Calculated properties

PBEsol gives NbGe7C8 (P3m1) (in the NbSi7C8 lattice) a calculated band gap E_g of 0.00 eV.

HSE06 gives VCrN (P-31m) a calculated band gap E_g of 0.00 eV.

HSE06 predicts that Fe3Co4Si (I4/mmm) has a calculated band gap E_g of 0.00 eV.

v2-sregTM gives Ge2Bi2Te5 (P1) a calculated band gap E_g of 0.29 eV.

r2SCAN predicts that KAu2P (I-42d) (+1.5% isotropic strain within the (001) plane) has a calculated band gap E_g of 1.29 eV.

vdW-DF-cx gives LaCrO4 (I41/a) (↑↓↑↓ spin stacking of (001) planes) a calculated band gap E_g of 0.00 eV.

SOGGA gives Ba3N2 (P-3m1) a calculated band gap E_g of 0.00 eV.

HSE06 gives La2AgAs2O (C2/m) (-0.8% uniaxial strain along [001]) a calculated band gap E_g of 0.48 eV.

r2SCAN gives Hf3In5 (Pmmm) a calculated band gap E_g of 0.00 eV.

HSE06 gives IrSb (P63mc) a calculated band gap E_g of 0.00 eV.

WC gives HfRh6Ga (P4/mmm) a calculated band gap E_g of 0.00 eV.

HSE06 gives CdAt2 (I-42d) a calculated band gap E_g of 2.54 eV.

r2SCAN predicts that V5Pd (P4/mmm) (ε_biax = +1.6% in the (001) plane, all other strains zero) has a calculated band gap E_g of 0.00 eV.

r2SCAN gives MnN (I4/mmm) (-2% isotropic strain within the (100) plane) a calculated band gap E_g of 0.00 eV.

GW (G0W0 from r²SCAN) gives C6H9N3S2 (P21) a calculated band gap E_g of 3.87 eV.

r2SCAN predicts that CoNi5Cu10 (Cmmm) has a calculated band gap E_g of 0.00 eV.

LDA predicts that NiAs-type PtSn has a calculated band gap E_g of 0.00 eV. As measured, it has a band gap of 0 eV (B8_1, a metal, no gap).

PBEsol predicts that Ga2Al3P5 (R3m) (+2.4% uniaxial strain parallel to [11-20]) has a calculated band gap E_g of 1.25 eV.

HSE06 gives Nb3W3Mo2 (Cmm2) (+2% uniaxial strain parallel to [100]) a calculated band gap E_g of 0.00 eV.

r²SCAN0 predicts that layered perovskite Sr2Nb2O7 (Cmc21) has a calculated band gap E_g of 5.25 eV. When it is measured, the band gap is 3.9 eV (layered perovskite).

MS-PBEl predicts that Ta2CoAl4 (Cm) has a calculated band gap E_g of 0.00 eV.

HSE06 predicts that Sn3Si5C8 (P3m1) (under 0.5 GPa pressure) has a calculated band gap E_g of 0.00 eV.

DSH gives CaSbO3 (C2/m) a calculated band gap E_g of 2.64 eV.

HSE06 predicts that PbTaNbV2O11 (R3m) (+1% isotropic strain within the (0001) plane) has a calculated band gap E_g of 3.85 eV.

HSEsol gives α′-CoFe a calculated band gap E_g of 0.00 eV. As measured, CoFe (phase not stated) has a band gap of 0 eV (metallic, no gap).

HSE06 predicts that BaCrSe3 (Pm-3m) (in the BaMoSe3 lattice) has a calculated band gap E_g of 0.00 eV.

r2SCAN gives TiTa3B4 (Pmm2) (-2.4% uniaxial strain parallel to [001]) a calculated band gap E_g of 0.00 eV.

HSE06 gives Ti4SnSiC2 (P-6m2) (+1% uniaxial strain parallel to [11-20]) a calculated band gap E_g of 0.00 eV.

HSE12s gives Pd7Cu (Fmmm) a calculated band gap E_g of 0.00 eV.

PBEsol predicts that AgLiIn2Te4 (C2) has a calculated band gap E_g of 0.82 eV.

PBEsol gives HfCo2NiGe2 (P-4m2) a calculated band gap E_g of 0.00 eV.

BEEF-vdW gives In2HfBr2I4 (C2/m) (ε_biax = +3% in the (100) plane, all other strains zero) a calculated band gap E_g of 2.15 eV.